DFT results

α-CaF2; PET-OMAD-S (machine-learned potential); longitudinal sound velocity vl (polycrystalline) 6.570 km s⁻¹; polycrystalline transverse sound velocity 3.651 km s⁻¹; elastic-constant Debye temperature TD 511.4 K; vs experiment: longitudinal speed of sound = 6.667 km/s (fluorite, 298 K, Hill average of single-crystal constants, pulse ultrasonic), transverse speed of sound = 3.664 km/s (fluorite, 298 K, Hill average of single-crystal constants, pulse ultrasonic), Debye temperature = 474 K (fluorite, calorimetric)
CaAuAs [F-43m]; PET-OMAD-S (machine-learned potential); longitudinal sound velocity vl (polycrystalline) 3.414 km s⁻¹; polycrystalline transverse sound velocity 1.440 km s⁻¹; elastic-constant Debye temperature TD 171.2 K